Simulation summary

* alpha-Al2O3 (space group R-3c), Mg on Al's site next to Y on Al's site, in its lowest form at each charge: HSE06 (remark: not checked against measurements) variation in defect formation energy with Fermi level at the top of the valence band, charge state -1, isotropic volume change of -1.5% 444 meV, variation in defect formation energy with Fermi level at the top of the valence band, charge state -1, isotropic volume change of +1.5% -437 meV, formation enthalpy change of the defect in charge state -1 with -2% equibiaxial strain in the (001) plane, Fermi energy at the valence-band edge 1024 meV, formation enthalpy change of the defect in charge state -1 with +2% equibiaxial strain in the (001) plane, Fermi energy at the valence-band edge -1212 meV, E_form(ε = -1%) − E_form(ε = 0), uniaxial σ ∥ [100], q = -1, E_F = E_V, lowest-energy orientation 160 meV, E_form(ε = +1%) − E_form(ε = 0), uniaxial σ ∥ [100], q = -1, E_F = E_V, lowest-energy orientation -233 meV
* 4H-SiC (space group P6₃mc), P–Mg defect pair (P_Si–Mg_Si), lowest-energy configuration for each charge state: HSE06 (remark: not checked against measurements) variation in defect formation energy with Fermi level at the top of the valence band, charge state -1, isotropic volume change of -1.5% 106 meV, variation in defect formation energy with Fermi level at the top of the valence band, charge state -1, isotropic volume change of +1.5% -106 meV, formation enthalpy change of the defect in charge state -1 with -2% equibiaxial strain in the (001) plane, Fermi energy at the valence-band edge 207 meV, formation enthalpy change of the defect in charge state -1 with +2% equibiaxial strain in the (001) plane, Fermi energy at the valence-band edge -409 meV, E_form(ε = -1%) − E_form(ε = 0), uniaxial σ ∥ [100], q = -1, E_F = E_V, lowest-energy orientation -18 meV, E_form(ε = +1%) − E_form(ε = 0), uniaxial σ ∥ [100], q = -1, E_F = E_V, lowest-energy orientation -114 meV
* m-HfO₂, Cu–La defect pair (Cuᵢ–La_Hf), lowest-energy configuration for each charge state: HSE06 (remark: not checked against measurements) variation in defect formation energy with Fermi level at the top of the valence band, charge state +2, isotropic volume change of -1.5% 413 meV, variation in defect formation energy with Fermi level at the top of the valence band, charge state +2, isotropic volume change of +1.5% -454 meV, formation enthalpy change of the defect in charge state +2 with -2% equibiaxial strain in the (001) plane, Fermi energy at the valence-band edge 702 meV, formation enthalpy change of the defect in charge state +2 with +2% equibiaxial strain in the (001) plane, Fermi energy at the valence-band edge -790 meV, ΔE^f (q = +2, E_F = E_v, σ ∥ [100], ε = -1%) 144 meV, ΔE^f (q = +2, E_F = E_v, σ ∥ [100], ε = +1%) -162 meV
* HfSiO4 (space group I41/amd), B on Si's site next to N on O's site, in its lowest form at each charge: HSE06 (remark: the supercell may bias an open shell's anisotropy; not checked against measurements) variation in defect formation energy with Fermi level at the top of the valence band, charge state -1, isotropic volume change of -1.5% -93 meV, variation in defect formation energy with Fermi level at the top of the valence band, charge state -1, isotropic volume change of +1.5% 83 meV, formation enthalpy change of the defect in charge state -1 with -2% equibiaxial strain in the (001) plane, Fermi energy at the valence-band edge -119 meV, formation enthalpy change of the defect in charge state -1 with +2% equibiaxial strain in the (001) plane, Fermi energy at the valence-band edge 42 meV, E_form(ε = -1%) − E_form(ε = 0), uniaxial σ ∥ [100], q = -1, E_F = E_V, lowest-energy orientation -47 meV, E_form(ε = +1%) − E_form(ε = 0), uniaxial σ ∥ [100], q = -1, E_F = E_V, lowest-energy orientation -7 meV